Simulation summary

formula & space group & system & theory & remark & ΔH_f (E_F = E_VBM + E_g/2) [eV] \\
\hline
chalcopyrite silver indium sulfide & I-42d & indium-on-sulfur antisite defect (In_S), growth conditions most conducive to defect formation & r²SCAN with HSE06 band edges & further charges may be stable & 2.59 \\
Ca3ZrSi2O9 & P21/c & N on O's site, site 4e at 0.38 0.61 0.73, in the growth that favours it most & r²SCAN with HSE06 band edges & - & 1.23 \\